DFT results

Si vacancy in IrSi (Pnma) was studied in DFT (r2SCAN) (remark: this method missed its lab check on diffusion in compounds; the perfect crystal would probably distort at 0 K; the crystal distorts easily, so it may depend on the cell; may not be converged with the cell's size), where its b-axis diffusion activation energy, E_f + E_m, stoichiometric crystal at 300 °C equals 3.11 eV.